Calculated properties

Q: What does r2SCAN+rVV10 give for TlSmSe2 (R-3m)?
A: The me* (DOS) is 2.7 mₑ, the NC (300 K) is 1.1e+20 cm^-3, the CB1–CB2 separation is 0.37 eV, the effective mass (holes) is 0.28 mₑ, the hole DOS mass mdh is 0.29 mₑ and the valence-band effective DOS at 300 K is 4e+18 cm^-3.

Q: What does r2SCAN+rVV10 give for Sr₂NpSe₄ (Pbam)?
A: The me* (DOS) is 13 mₑ, the NC (300 K) is 1.2e+21 cm^-3, the energy separation to the next conduction band of the same spin is 0.00 eV, the effective mass (holes) is 3.5 mₑ, the hole DOS mass mdh is 3.3 mₑ and the valence-band effective DOS at 300 K is 1.5e+20 cm^-3.

Q: What does r2SCAN+rVV10 give for Li3Y2PuTe6 (C2/m)?
A: The me* (DOS) is 13 mₑ, the NC (300 K) is 1.2e+21 cm^-3, the energy separation to the next conduction band of the same spin is 0.00 eV, the effective mass (holes) is 0.90 mₑ, the hole DOS mass mdh is 0.90 mₑ and the valence-band effective DOS at 300 K is 2.2e+19 cm^-3.

Task: estimate the r2SCAN+U result for GdCrSO₆ (P3̄1c).
Answer: me* (DOS) 9.0 mₑ, NC (300 K) 6.8e+20 cm^-3, energy separation to the next conduction band of the same spin 0.00 eV, effective mass (holes) 17 mₑ, hole DOS mass mdh 15 mₑ and valence-band effective DOS at 300 K 1.4e+21 cm^-3

Q: What does r2SCAN+rVV10 give for C₁₀H₁₀Cl₂Cr₂N₂O₆ (P2₁/c)?
A: The me* (DOS) is 4.7 mₑ, the NC (300 K) is 2.6e+20 cm^-3, the CB1–CB2 separation is 0.00 eV, the effective mass (holes) is 14 mₑ, the hole DOS mass mdh is 13 mₑ and the valence-band effective DOS at 300 K is 1.2e+21 cm^-3.

Q: What does r2SCAN give for NaLi₂IrCl₆ (R3)?
A: The me* (DOS) is 12 mₑ, the NC (300 K) is 1e+21 cm^-3, the CB1–CB2 separation is 0.03 eV, the effective mass (holes) is 3.2 mₑ, the hole DOS mass mdh is 11 mₑ and the valence-band effective DOS at 300 K is 9.3e+20 cm^-3.

Q: What does r2SCAN+rVV10 give for C₂₆H₁₈Cl₆FeN₁₀S₂ (P1̄)?
A: The me* (DOS) is 4.1 mₑ, the NC (300 K) is 2.1e+20 cm^-3, the CB1–CB2 separation is 0.28 eV, the effective mass (holes) is 46 mₑ, the hole DOS mass mdh is 13 mₑ and the valence-band effective DOS at 300 K is 1.1e+21 cm^-3.

Task: estimate the r2SCAN+rVV10 result for C20H14Br4N6O6 (P-1).
Answer: me* (DOS) 11 mₑ, NC (300 K) 9.5e+20 cm^-3, CB1–CB2 separation 0.32 eV, effective mass (holes) 15 mₑ, hole DOS mass mdh 9.5 mₑ and valence-band effective DOS at 300 K 7.3e+20 cm^-3